{"formula": "Nd2NiMnO6", "sg": "P21/c", "xc": "r2SCAN", "mean local plus induced spin moment per Ni atom [μB]": 1.83, "mean local plus induced spin moment per Mn atom [μB]": 3.15}
{"formula": "Ba2BiMnS5", "sg": "Cmc2_1", "xc": "r²SCAN+rVV10", "mean local plus induced spin moment per Mn atom [μB]": 4}
{"formula": "TcCl4", "sg": "Pbca", "xc": "r²SCAN+rVV10", "mean local plus induced spin moment per Tc atom [μB]": 3}
{"formula": "Ti4VO8", "sg": "P1", "xc": "r²SCAN+U", "mean local plus induced spin moment per V atom [μB]": 3}
{"formula": "TaFeCoZn", "sg": "F-43m", "xc": "r2SCAN", "mean local plus induced spin moment per Fe atom [μB]": 1.47, "mean local plus induced spin moment per Co atom [μB]": 0.96}
{"formula": "TlGeVBr6", "sg": "P312", "xc": "r²SCAN+U+rVV10", "mean local plus induced spin moment per V atom [μB]": 2}
{"formula": "CsSnMoF6", "sg": "Imma", "xc": "r²SCAN+U", "mean local plus induced spin moment per Mo atom [μB]": 3}
{"formula": "barium monoferrite (BaFe2S4)", "xc": "r2SCAN", "mean local plus induced spin moment per Fe atom [μB]": 3.94}
{"formula": "BaFeO3", "sg": "Cmcm", "xc": "r²SCAN+U", "mean local plus induced spin moment per Fe atom [μB]": 2}
{"formula": "Zr6VBi2", "sg": "P-62m", "xc": "r2SCAN", "remark": "With all its spins parallel, the crystal lies 16 meV per spin above this order in r2SCAN, which is far less than in the model. So its spins don't follow the model, and none of these values can be relied on", "mean local plus induced spin moment per V atom [μB]": 1.35}
{"formula": "CoMn2SiO4", "sg": "Cm", "xc": "r²SCAN+U", "mean local plus induced spin moment per Co atom [μB]": 1.6, "mean local plus induced spin moment per Mn atom [μB]": 4.7}
{"formula": "KMnBi", "sg": "P4/nmm", "xc": "r2SCAN", "mean local plus induced spin moment per Mn atom [μB]": 4.74}